## BiSb$_{3}$Se$_{2}$Te$_{4}$, point defect Ti$_{Sb}$ (site 2 of 3) in a sheet, 1-in-6 replacement
SCAN results
remark: doubtful
IP: 4.58 eV

## monoclinic BiSb$_{3}$Se$_{3}$Te$_{3}$ (Cm, No. 8), freestanding sheet, 1 ML
vdW-DF results
remark: doubtful
IP: 5.58 eV

## orthorhombic Sr$_{3}$As$_{4}$ (Fdd2, No. 43), (010) slab, 4.4 Å thick layer
SCAN results
IP: 3.51 eV

## monoclinic ordered HfS$_{1.5}$Se$_{0.5}$ (Cm, No. 8), freestanding sheet, 2 monolayers
r2SCAN+rVV10 results
IP: 6.24 eV